La2TiBiO6 (#146), at 2 gigapascals by PBEsol -> volumetric change -4.267 %
rutile NbO2, at 6 gigapascals by r2SCAN -> volumetric change -2.213 %